Simulation summary

amorphous indium gallium oxide with an atomic In:Ga ratio of 1:2, O atom (bonded to 1 In and 2 Ga; 3.02 Å from the defect) at an O vacancy (charge 0; the missing O was bonded to 1 In and 3 Ga; nearest metals Ga at 1.6 Å, Ga at 1.7 Å, Ga at 2.3 Å, In at 2.7 Å and Ga at 3.2 Å); DFT (r2SCAN) (remark: such values missed their lab check; a learned potential made the glass); ¹⁷O quadrupole coupling constant (C_Q) 4.51 MHz; asymmetry ηQ of the quadrupole coupling tensor 0.51
additional cobalt atom in the amorphous MgSiO₃ matrix, net charge 0, mean of the cells; DFT (r2SCAN) (remark: a learned potential made the glass); atoms-in-molecules charge of Co in the pre-migration state 0.21 e; N↑ − N↓ in the initial state of migration 1 Bohr magnetons; closest-atom distance from Co at the starting site for migration 1.89 Å; initial-state strain energy of the glass matrix for migration 2.90 eV